First-principles data

Crystal	Case	Theory	Remark	¹⁷O quadrupolar coupling constant C_Q [MHz]
amorphous InGaZnO4 with a low mass density of 4.75 g cm⁻³	O atom (bonded to 2 Ga and 1 Zn; 3.59 Å from the defect) at an O vacancy holding one H (charge +1; as H on metal; the missing O was bonded to 1 In, 1 Ga and 1 Zn; nearest metals Zn at 1.8 Å, Ga at 2.2 Å, In at 2.2 Å, Ga at 3.2 Å and Zn at 3.7 Å)	HSE06 on r2SCAN geometries	such values missed their lab check; a learned potential made the glass	4.19